{"compound": "In₃P₂As (100) surface", "space_group": "No. 44", "system": "t_film = 4.2 Å", "method": "DFT-PBE", "valence band maximum below the vacuum level [eV]": 5.17}
{"compound": "Si₃Ge₂Sn (112̄0) surface", "space_group": "No. 156", "system": "H-passivated thin film, t = 4.0 Å", "method": "DFT-PBEsol", "valence band maximum below the vacuum level [eV]": 4.99}
{"compound": "tungsten molybdenum sulfide W₂MoS₆", "space_group": "No. 8", "system": "2D sheet, 2L", "method": "PBE+D3(BJ)", "remark": "doubtful", "valence band maximum below the vacuum level [eV]": 5.26}
{"compound": "molybdomenite (PbSeO₃)", "system": "2D sheet, 1 monolayer", "method": "rev-vdW-DF2", "valence band maximum below the vacuum level [eV]": 6.15}
{"compound": "CuSbPCl", "space_group": "No. 156", "system": "2D sheet, 1 monolayer", "method": "PBEsol+D3", "remark": "doubtful", "valence band maximum below the vacuum level [eV]": 6.17}
{"compound": "cubic CsO₄Cl (110) surface", "system": "t_film = 8.6 Å", "method": "PBE0@PBE", "remark": "doubtful: the cell's symmetry or starting geometry may have kept it from a lower structure", "valence band maximum below the vacuum level [eV]": 8.37}
{"compound": "CuPt-ordered InGaAs2", "space_group": "R3m", "system": "(11-20) surface, 8.4 Å film", "method": "PBEsol+D3", "valence band maximum below the vacuum level [eV]": 5.00}
{"compound": "stishovite (SiO₂)", "space_group": "No. 136", "system": "(110) surface, t_film = 6.0 Å", "method": "DFT-r2SCAN", "valence band maximum below the vacuum level [eV]": 8.49, "expt.": "SiO2 (amorphous): ionisation energy 9.4 eV"}
{"compound": "ordered Ge₀.₅Si₀.₅O₂ (110) surface", "space_group": "No. 20", "system": "t_film = 15.0 Å", "method": "WC", "valence band maximum below the vacuum level [eV]": 8.27}
{"compound": "CuZnSTe (112̄0) surface", "space_group": "No. 160", "system": "t_film = 7.6 Å", "method": "DFT-PBEsol", "valence band maximum below the vacuum level [eV]": 5.23}
{"compound": "Cd₂HgSeTe₂ (112̄0) surface", "space_group": "No. 156", "system": "t_film = 4.5 Å", "method": "DFT-r2SCAN", "valence band maximum below the vacuum level [eV]": 5.54}
{"compound": "SiSn", "space_group": "Pmma", "system": "(001) surface, 6.1 Å film, hydrogen-capped", "method": "DFT-PBE", "valence band maximum below the vacuum level [eV]": 5.06}